Simulation summary

With PBEsol, we obtain for Ta substituting for Hf in HfIrCu₄ (space group F-43m, no. 216) (1/4 substitution) a density of states within about 0.4 eV of the Fermi level of 0.558 states/eV per atom. Calculations on Sb substituting for V in SrVO3 (space group P21/m) (1 in 6) with PBEsol yield a net spin moment of the cell of 4 μB and a largest spin moment on one atom of 0.688 μB. With optB88-vdW, we obtain for Ti substituting for Hf in HfMoFe4 (space group F-43m) (1 in 4) a density of states within about 0.4 eV of the Fermi level of 1.502 states/eV per atom, a spin polarisation near the Fermi level of -0.10 %, a net spin moment of the cell of 22.42 μB and a largest spin moment on one atom of 1.635 μB. With PBEsol+DMFT, we obtain for VPt₃ (space group Pm-3m, no. 221) a largest lasting moment of a d shell in the paramagnet of 1.355 μB and a largest instantaneous moment of a d shell of 2.218 μB.